First-principles data

F_O (site 1 of 4) in barium strontium chromium oxide (Ba₂SrCr₂O₈) (space group R3m) (1 of 16 replaced) was studied in DFT-PBEsol, where its average DOS within approximately ±0.4 eV of the Fermi level equals 0.358 states/eV per atom, its spin polarization near the Fermi level equals 98.68 %, its total spin moment per cell equals 5 μB and its maximum local spin moment equals 1.412 μB.